Simulation summary

Task: estimate the DFT-r2SCAN result for EuH2 (P63/mmc).
Answer: real part of the dielectric constant at a wavelength of 633 nm 1.8 and imaginary part of the relative permittivity at 633 nm 4.1

Task: estimate the DFT-r2SCAN result for Au4Mg3Y (P4/mmm).
Answer: real part of the dielectric constant at a wavelength of 633 nm -18 and imaginary part of the relative permittivity at 633 nm 9.2

Q: What does DFT-r2SCAN give for Ni2RhGe (P4/mmm)?
A: The real part of the dielectric constant at a wavelength of 633 nm is -3.7 and the imaginary part of the relative permittivity at 633 nm is 32.

Task: estimate the DFT-r2SCAN result for Ba2Ru2As2N (C2/m).
Answer: real part of the dielectric constant at a wavelength of 633 nm 1.6 and imaginary part of the relative permittivity at 633 nm 12

Task: estimate the DFT-r2SCAN result for IrRu3Zr4 (Pmmm).
Answer: real part of the dielectric constant at a wavelength of 633 nm 1.5 and imaginary part of the relative permittivity at 633 nm 20

Q: What does DFT-r2SCAN give for Al3Cu2PdY3 (P-62m)?
A: The real part of the dielectric constant at a wavelength of 633 nm is -0.71 and the imaginary part of the relative permittivity at 633 nm is 15.

Task: estimate the DFT-r2SCAN result for AlAuZr (P-6m2).
Answer: real part of the dielectric constant at a wavelength of 633 nm 5.9 and imaginary part of the relative permittivity at 633 nm 21

Task: estimate the DFT-r2SCAN result for InScSn2 (P4/mmm).
Answer: real part of the dielectric constant at a wavelength of 633 nm -14 and imaginary part of the relative permittivity at 633 nm 18

Task: estimate the DFT-r2SCAN result for Ir12P7Sc2 (P-6).
Answer: real part of the dielectric constant at a wavelength of 633 nm 13 and imaginary part of the relative permittivity at 633 nm 17

Q: What does DFT-r2SCAN give for Hf2AuAl3 (Fmmm)?
A: The real part of the dielectric constant at a wavelength of 633 nm is 5.9 and the imaginary part of the relative permittivity at 633 nm is 21.

Task: estimate the r²SCAN+rVV10 result for NpSb (P4/mmm).
Answer: real part of the dielectric constant at a wavelength of 633 nm 4.2 and imaginary part of the relative permittivity at 633 nm 15

Task: estimate the DFT-r2SCAN result for Ga2Ir3S2 (R-3m).
Answer: real part of the dielectric constant at a wavelength of 633 nm 2.2 and imaginary part of the relative permittivity at 633 nm 25

Q: What does r²SCAN+rVV10 give for AuBi2Sn (P4/nmm)?
A: The real part of the dielectric constant at a wavelength of 633 nm is -17 and the imaginary part of the relative permittivity at 633 nm is 27.

Task: estimate the DFT-r2SCAN result for TiNbCo (Cmcm).
Answer: real part of the dielectric constant at a wavelength of 633 nm 2.0 and imaginary part of the relative permittivity at 633 nm 34

Q: What does DFT-r2SCAN give for NiSc4Zn3 (P4/mmm)?
A: The real part of the dielectric constant at a wavelength of 633 nm is 0.74 and the imaginary part of the relative permittivity at 633 nm is 13.

Task: estimate the DFT-r2SCAN result for Mg2Pt2Sn (Immm).
Answer: real part of the dielectric constant at a wavelength of 633 nm -4.1 and imaginary part of the relative permittivity at 633 nm 8.1

Q: What does DFT-r2SCAN give for Mg6Ga5Al (Immm)?
A: The real part of the dielectric constant at a wavelength of 633 nm is -14 and the imaginary part of the relative permittivity at 633 nm is 21.

Task: estimate the DFT-r2SCAN result for AuGeHf4N2 (P-6m2).
Answer: real part of the dielectric constant at a wavelength of 633 nm -4.8 and imaginary part of the relative permittivity at 633 nm 19

Task: estimate the DFT-r2SCAN result for Au3Nb12Ta (Pmmm).
Answer: real part of the dielectric constant at a wavelength of 633 nm -8.6 and imaginary part of the relative permittivity at 633 nm 31

Task: estimate the r²SCAN+rVV10 result for CLa3Se2 (C2/c).
Answer: real part of the dielectric constant at a wavelength of 633 nm 7.0 and imaginary part of the relative permittivity at 633 nm 5.3

Q: What does DFT-r2SCAN give for Sc4Rh3Pd (P4/mmm)?
A: The real part of the dielectric constant at a wavelength of 633 nm is -5.0 and the imaginary part of the relative permittivity at 633 nm is 10.

Task: estimate the DFT-r2SCAN result for AgTiZn4 (P4/mmm).
Answer: real part of the dielectric constant at a wavelength of 633 nm 0.28 and imaginary part of the relative permittivity at 633 nm 23

Q: What does DFT-r2SCAN give for Mo5Ti2V (I4/mmm)?
A: The real part of the dielectric constant at a wavelength of 633 nm is -3.4 and the imaginary part of the relative permittivity at 633 nm is 28.

Task: estimate the r²SCAN+rVV10 result for Se2SnY3 (Immm).
Answer: real part of the dielectric constant at a wavelength of 633 nm 6.2 and imaginary part of the relative permittivity at 633 nm 8.7